Calculated properties

HfNb$_{17}$C$_{15}$ (space group Cm, #8) was studied in r2SCAN+rVV10+SOC, where its mean density of states in a window of roughly ±0.4 eV centred on E$_{F}$ equals 0.321 states/eV per atom.
Within sX-LDA, BaZnOS (space group Pca2$_{1}$, #29) is found to have a calculated direct band gap of 2.604 eV.
Mg$_{4}$Bi$_{3}$ (space group I-43d, #220) was studied in DFT (LDA), where its mean density of states in a window of roughly ±0.4 eV centred on E$_{F}$ equals 0.503 states/eV per atom.
Ca2Ir4InGe3 (space group P-4m2) was studied in HSEsol, where its elastic stiffness coefficient c$_{33}$ equals 219.5 GPa, its elastic stiffness coefficient c$_{44}$ equals 37.73 GPa and its polycrystalline Poisson's ratio ν (Hill average) equals 0.368.